Computed values

Formula & Space group & System & Method & Remark & Result \\
\hline
monoclinic Ga$_{6}$NSb$_{3}$As$_{2}$ & Pm, No. 6 & - & DFT (r2SCAN) & - & N(E) within ~0.4 eV of E$_{F}$ 0.134 states/eV per atom \\
D019 Ti$_{3}$Sn & P6$_{3}$/mmc, No. 194 & lead substitutional on tin (Pb$_\text{Sn}$), 25% Pb & BLYP & - & N(E) within ~0.4 eV of E$_{F}$ 1.290 states/eV per atom \\
cubic MgScNiCu & F$\bar{4}$3m, No. 216 & neutral copper-site vacancy (V$_\text{Cu}$), 32-atom cell & MGGAC & - & N(E) within ~0.4 eV of E$_{F}$ 0.644 states/eV per atom \\
MgPtPdGe & F-43m & Al substituting for Ge, 1 in 8 & GAM & - & N(E) within ~0.4 eV of E$_{F}$ 0.432 states/eV per atom \\
tetragonal Ba$_{4}$Mg$_{5}$La & P4/mmm, No. 123 & neutral barium-on-lanthanum antisite (Ba$_\text{La}$), 40-atom cell & mTASK & - & N(E) within ~0.4 eV of E$_{F}$ 0.792 states/eV per atom \\
trigonal Pt$_{4}$PdCu$_{7}$ & P$\bar{3}$m1, No. 164 & cadmium substitutional on copper (Cd$_\text{Cu}$) (site 1 of 4), 14.3% Cd & MS-PBEl & - & N(E) within ~0.4 eV of E$_{F}$ 0.471 states/eV per atom \\
tetragonal iron disilicide & P4/mmm, No. 123 & - & WC & - & N(E) within ~0.4 eV of E$_{F}$ 0.416 states/eV per atom \\
cubic MgMoFe$_{4}$ & F$\bar{4}$3m, No. 216 & neutral magnesium-site vacancy (V$_\text{Mg}$), 24-atom cell & DFT (PBEsol) & doubtful & N(E) within ~0.4 eV of E$_{F}$ 0.956 states/eV per atom; degree of spin polarisation around E$_{F}$ -5.13 %; total magnetization of the cell 22.23 μ_B; maximum spin magnetic moment on a single atom 1.813 μ_B \\
tetragonal EuBi$_{2}$O$_{4}$Br & P4/mmm, No. 123 & titanium substitutional on europium (Ti$_\text{Eu}$), 1 in 4 & DFT (PBEsol) & - & N(E) within ~0.4 eV of E$_{F}$ 0.562 states/eV per atom; degree of spin polarisation around E$_{F}$ 97.59 %; total magnetization of the cell 18.93 μ_B; maximum spin magnetic moment on a single atom 6.239 μ_B \\
tetragonal Ta$_{4}$N$_{5}$ & I4/m, No. 87 & calcium substitutional on tantalum (Ca$_\text{Ta}$), 6.25% Ca & DFT (r2SCAN) & - & N(E) within ~0.4 eV of E$_{F}$ 0.192 states/eV per atom \\
Ti4Rh3 & R-3 & neutral Ti-on-Rh antisite, 28-atom cell & DFT (LDA) & - & N(E) within ~0.4 eV of E$_{F}$ 1.056 states/eV per atom \\
monoclinic ZrCu$_{6}$Ga$_{6}$ & C2/m, No. 12 & neutral gallium-site vacancy (V$_\text{Ga}$) (site 2 of 3), 26-atom cell & DFT (r2SCAN) & - & N(E) within ~0.4 eV of E$_{F}$ 0.312 states/eV per atom \\
monoclinic Sc$_{6}$GeS$_{5}$ & C2/m, No. 12 & selenium substitutional on sulfur (Se$_\text{S}$) (site 3 of 3), 1 in 20 & hybrid DFT (HSE06) & - & N(E) within ~0.4 eV of E$_{F}$ 0.362 states/eV per atom \\
Hf3Zr3Ti2N8 & Cm & neutral N vacancy (next to 2 Ti and 4 Zr), 48-atom cell & DFT (r2SCAN) & - & N(E) within ~0.4 eV of E$_{F}$ 0.368 states/eV per atom \\
monoclinic Sn$_{3}$Ge$_{3}$Si$_{4}$ & Cm, No. 8 & neutral germanium-site vacancy (V$_\text{Ge}$) (next to 1 Ge and 3 Si), 30-atom cell & DFT (PBEsol) & - & N(E) within ~0.4 eV of E$_{F}$ 0.236 states/eV per atom \\
cubic titanium trialuminide & - & lead substitutional on titanium (Pb$_\text{Ti}$), 25% Pb & WC & - & N(E) within ~0.4 eV of E$_{F}$ 0.502 states/eV per atom \\